Computed values

compound	case	functional	remark	result
free-standing (100) slab of monoclinic (P21/c) HfO₂ with 6 cation layers	surface excess of 2 O per 27 Å² on each side, as peroxo species	r²SCAN+rVV10	not checked against measurements	surface energy (mean of both faces, relative to the crystal and free O2 at 0 K) 2.44 J/m²; energy relative to the bulk monoclinic (P21/c) phase and free O2 at 0 K 690.1 meV per cation; energy change from the bare film (per O added as a peroxide, taking up O2, negative if favorable) 0.201 eV; magnitude of the difference between its faces' vacuum levels 0.01 eV; change in ionisation energy from the bare film (from the bulk band edge, mean of both faces) 1.41 eV
reaction [CrO₂(O₂)(OH)]⁻ + H₂O₂ ⇌ [CrO(O₂)₂(OH)]⁻ + H₂O in aqueous solution	ligand, in any protonation state: peroxide	ωB97M-V/SMD//B3LYP-D4 with no outer waters	not checked against measurements, and ωB97M-V/SMD's mean absolute error on binding constants is 8.1 log units	log10 of the equilibrium constant at 25 °C 2.7; standard Gibbs energy of reaction at 25 °C -15.5 kJ/mol